Simulation summary

Cs2NaScCl6 double perovskite [Fm-3m] | DD-r2SCANH | calculated smallest direct gap: 7.701 eV